## In$_{4}$AlPSb$_{4}$ in Imm2, #44, (0 1 0) surface, 11.2 Å film
PBEsol results
specific surface energy: 0.48 J/m2

## La$_{2}$Rh$_{2}$Au in P4/mbm, #127, (1 0 0) surface, 11.1 Å film
r²SCAN+D3(BJ) results
specific surface energy: 1.43 J/m2

## U$_{2}$SbN$_{2}$ in I4/mmm, #139, (1 0 1) surface, 10.9 Å film
PET-OMat-S (machine-learned potential) results
specific surface energy: 1.15 J/m2

## WCr8 in I4/mmm, (110) surface, 6.1 Å film
WC results
remark: doubtful: it includes the strain energy of another functional's geometry
specific surface energy: 3.82 J/m2

## RbNaSe in P4/nmm, #129, (1 0 0) surface, 7.2 Å film
PET-OMAD-S (machine-learned potential) results
specific surface energy: 0.37 J/m2

## RuNiCuAl$_{2}$ in I4mm, #107, (1 1 0) surface, 8.4 Å film
HISS results
remark: doubtful: it includes the strain energy of another functional's geometry
specific surface energy: 2.09 J/m2

## Y$_{4}$Zn$_{3}$Sn in R$\bar{3}$m, #166, (10$\bar{1}$0) surface, 7.3 Å film
PBEsol results
specific surface energy: 1.26 J/m2

## SrPtIn in P$\bar{6}$2m, #189, (10$\bar{1}$0) surface, 19.7 Å film
PBEsol results
specific surface energy: 0.86 J/m2

## RuRh$_{3}$Co$_{2}$ in P3m1, #156, (11$\bar{2}$0) surface, 4.0 Å film
HISS results
remark: doubtful: it includes the strain energy of another functional's geometry
specific surface energy: 2.01 J/m2

## Ni$_{7}$Cu$_{3}$ in C2/m, #12, (1 0 0) surface, 12.3 Å film
LDA results
remark: doubtful: it includes the strain energy of another functional's geometry
specific surface energy: 2.97 J/m2

## hexagonal ErH3O3 in P6_3/m, (0001) surface, 3.5 Å film
PBEsol results
remark: not the ground state; doubtful: the run may have ended in a false, metastable or unconverged electronic or spin state
specific surface energy: 0.36 J/m2

## BaB$_{6}$ (barium hexaboride) in Pm$\bar{3}$m, #221, (1 1 0) surface, 15.0 Å film
r2SCAN results
specific surface energy: 2.76 J/m2

## rhombohedral Mn2AuN in R-3m, (11-20) surface, 8.6 Å film
r2SCAN results
remark: doubtful: it includes the strain energy of another functional's geometry
specific surface energy: 1.46 J/m2

## RuPtNi$_{2}$Al$_{2}$ in P4mm, #99, (1 1 0) surface, 3.9 Å film
r2SCAN results
specific surface energy: 1.95 J/m2

## Rh2Pd in I4/mmm, (100) surface, 5.4 Å film
PBEsol results
specific surface energy: 2.58 J/m2

## CuAl2AsSe2 in I-4m2, (100) surface, 5.9 Å film
r2SCAN results
specific surface energy: 0.70 J/m2

## Cs2MoOBr5 in I4mm, (100) surface, 7.5 Å film
LDA results
remark: doubtful: it includes the strain energy of another functional's geometry
specific surface energy: 0.13 J/m2

## ScAgCuIn in F$\bar{4}$3m, #216, (1 1 0) surface, 13.8 Å film
PBEsol results
specific surface energy: 1.35 J/m2

## LaNi$_{4}$Si$_{2}$ in I4/mcm, #140, (1 0 1) surface, 7.7 Å film
OFR2 results
remark: doubtful: it includes the strain energy of another functional's geometry
specific surface energy: 1.70 J/m2

## HfTi$_{4}$N$_{5}$ in I4/mmm, #139, (1 1 0) surface, 8.6 Å film
PBEsol results
specific surface energy: 1.49 J/m2

## Ga2Al3O8 in C2/m, (100) surface, 9.0 Å film
MACE-MPA-0 (machine-learned potential) results
specific surface energy: 0.79 J/m2

## Al$_{2}$GaPAs$_{2}$ in Imm2, #44, (0 1 0) surface, 11.9 Å film
r2SCAN results
specific surface energy: 0.89 J/m2

## Sc2InN in P63/mmc, (10-10) surface, 8.4 Å film
HSE06 results
remark: doubtful: it includes the strain energy of another functional's geometry
specific surface energy: 1.75 J/m2

## α-copper(II) orthovanadate, (0 0 1) surface, 12.1 Å film
r2SCAN results
specific surface energy: 0.60 J/m2